First-principles data

Zr2GaN (P63/mmc), (10-10) surface / RPBE / RPBE-calculated oxygen adsorption energy ΔE_O*: -1.96 eV / E_ads of CO (RPBE): -1.17 eV / RPBE ΔΔE_ads (O − CO): -0.80 eV
(001) Fe2Al3Si surface (#99), slab: large / RPBE / RPBE-calculated oxygen adsorption energy ΔE_O*: -1.345 eV
Ce2CoCuGe4 (Amm2), (113) surface / RPBE / RPBE-calculated oxygen adsorption energy ΔE_O*: -1.01 eV / E_ads of CO (RPBE): -1.42 eV / RPBE ΔΔE_ads (O − CO): 0.41 eV
Zr4Ni2N (Fd-3m), (110) surface, slab: large / RPBE / RPBE-calculated oxygen adsorption energy ΔE_O*: -3.226 eV
HfZrW4 (#216) / RPBE (remark: −2.81 eV on another face) / RPBE-calculated oxygen adsorption energy ΔE_O*: -3.04 eV
MnFe4Ga (P-1), (010) surface / RPBE / RPBE-calculated oxygen adsorption energy ΔE_O*: -0.579 eV
(001) MgAg6Zn6 surface (#71) / RPBE (remark: relaxed again to a volume 8% larger than its try's) / RPBE-calculated oxygen adsorption energy ΔE_O*: 0.59 eV
(110) Cu2ZrSn surface (#225) / RPBE / RPBE-calculated oxygen adsorption energy ΔE_O*: -1.49 eV / E_ads of CO (RPBE): -1.56 eV / RPBE ΔΔE_ads (O − CO): 0.07 eV
(10-10) Zr5CuSb3 surface (#193) / RPBE / RPBE-calculated oxygen adsorption energy ΔE_O*: -2.26 eV
(001) Ba3Ru2O7 surface (#139) / RPBE / RPBE-calculated oxygen adsorption energy ΔE_O*: 2.58 eV
(010) Pd2Sb surface (#36) / RPBE / RPBE-calculated oxygen adsorption energy ΔE_O*: 1.68 eV
(112) YIrGa surface (#62), slab: large / RPBE / RPBE-calculated oxygen adsorption energy ΔE_O*: -1.886 eV
Fe5Co6Al (Immm), (001) surface / RPBE / RPBE-calculated oxygen adsorption energy ΔE_O*: -0.45 eV
(11-2) Co4RuGa surface (#12) / RPBE (remark: relaxed again to a b axis 24% longer than its try's) / RPBE-calculated oxygen adsorption energy ΔE_O*: -0.17 eV
AgBi2Te4 (R-3m), (0001) surface / RPBE / RPBE-calculated oxygen adsorption energy ΔE_O*: 2.00 eV
(100) CaMg8Cu4 surface (#139) / RPBE / RPBE-calculated oxygen adsorption energy ΔE_O*: -2.09 eV
(001) Sc2CuSb4 surface (#115), slab: large / RPBE / RPBE-calculated oxygen adsorption energy ΔE_O*: -0.716 eV
(111) pyrochlore Y2Mo2O7 surface / RPBE / RPBE-calculated oxygen adsorption energy ΔE_O*: -1.38 eV / RPBE-calculated chlorine adsorption energy ΔE_Cl*: -1.99 eV / difference in energy of adsorption (O minus Cl) at the GGA-RPBE level: 0.61 eV
(112) YPt5As surface (#123), slab: large / RPBE / RPBE-calculated oxygen adsorption energy ΔE_O*: 0.65 eV
(11-20) Ti2Ge surface (#194), slab: large / RPBE / RPBE-calculated oxygen adsorption energy ΔE_O*: -2.745 eV
(103) CeNi2Si2 surface (#139) / RPBE / RPBE-calculated oxygen adsorption energy ΔE_O*: -1.837 eV / E_ads of OOH (RPBE): 2.53 eV / RPBE ΔΔE_ads (O − OOH): -4.36 eV
HfNi2Al5 (I4/mmm), (114) surface, slab: large / RPBE / RPBE-calculated oxygen adsorption energy ΔE_O*: -1.89 eV
(001) NaCu2O2 surface (#62) / RPBE (remark: relaxed again to a volume 12% larger than its try's) / RPBE-calculated oxygen adsorption energy ΔE_O*: 3.41 eV
FeNi2 (Immm), (110) surface, slab: large / RPBE / RPBE-calculated oxygen adsorption energy ΔE_O*: 0.036 eV
LuCuSn (P63mc), (11-20) surface, slab: large / RPBE / RPBE-calculated oxygen adsorption energy ΔE_O*: -2.054 eV
(110) Fe7Pt surface (#229) / RPBE / RPBE-calculated oxygen adsorption energy ΔE_O*: -0.77 eV / RPBE-calculated carbon adsorption energy ΔE_C*: 1.29 eV / difference in energy of adsorption (C minus O) at the GGA-RPBE level: 2.055 eV
(131) FeCoB surface (#69) / RPBE / RPBE-calculated oxygen adsorption energy ΔE_O*: -0.654 eV
MgPt5As (P4/mmm), (112) surface, slab: large / RPBE / RPBE-calculated oxygen adsorption energy ΔE_O*: 0.911 eV
Pd5B2 (C2/c), (100) surface / RPBE / RPBE-calculated oxygen adsorption energy ΔE_O*: -0.31 eV
(102) famatinite-type Cu3SbSe4 surface / RPBE / RPBE-calculated oxygen adsorption energy ΔE_O*: 1.98 eV / E_ads of OH (RPBE): 0.69 eV / RPBE ΔΔE_ads (O − OH): 1.29 eV
Ti8C4N (#166) / RPBE (remark: −3.10 eV on another face) / RPBE-calculated oxygen adsorption energy ΔE_O*: -3.405 eV
(111) L12 Pt3Al surface / RPBE / RPBE-calculated oxygen adsorption energy ΔE_O*: 0.84 eV / E_ads of CO (RPBE): -1.56 eV / RPBE ΔΔE_ads (O − CO): 2.40 eV